Computed values

compound & space group & functional & remark & energy of mixing ΔE_mix (reference states: WCrSi4 and MoCrSi4, both in space group C2/m) [meV per atom] \\
\hline
MoWCr2Si8 & P-1 & DFT-PBE & doubtful: it includes the strain energy of another functional's geometry & -0.275 \\